Simulation summary

compound	method	remark	result
88.3SnO2·11.7Ga2O3 glass	r2SCAN with HSE06's shift	a learned potential made the glass	calculated Tauc gap 2.21 eV; refractive index at 633 nm 2.066
63.9SiO2·31.4BaO·4.7B2O3 glass	r2SCAN+rVV10	a learned potential made the glass	density 3.554 g/cm³; Young's modulus 52.3 GPa; mean coordination of the cations 5.00; mean bond length 2.152 Å; formation energy -3.07 eV/atom
amorphous Sb56Te44	r2SCAN+rVV10	a learned potential made the glass	density 5.978 g/cm³; Young's modulus 23.4 GPa; mean coordination 2.78; formation energy 0.0426 eV/atom
melt-quenched amorphous HfZrSiAlOxNy (Hf:Zr:Si:Al = 77:9:8:6, O:N = 78:22)	r2SCAN+rVV10	a learned potential made the glass	density 8.568 g/cm³; Young's modulus 147 GPa; mean coordination of the cations 5.90; mean bond length 2.091 Å; formation energy -3.16 eV/atom
71.7HfO2·15.6Al2O3·12.7ZrO2 glass	r2SCAN+rVV10	a learned potential made the glass	density 7.840 g/cm³; Young's modulus 152 GPa; mean coordination of the cations 6.09; mean bond length 2.055 Å; formation energy -3.59 eV/atom
amorphous Si71Ba19P10 oxide	r2SCAN with HSE06's shift	a learned potential made the glass	calculated Tauc gap 6.68 eV; refractive index at 633 nm 1.563
amorphous Al69Si31 oxide	r2SCAN with HSE06's shift	a learned potential made the glass	calculated Tauc gap 6.00 eV; refractive index at 633 nm 1.622
84GeO2·16BaO glass	r2SCAN+rVV10	a learned potential made the glass	density 4.356 g/cm³; Young's modulus 52.4 GPa; mean coordination of the cations 4.83; mean bond length 2.045 Å; formation energy -1.95 eV/atom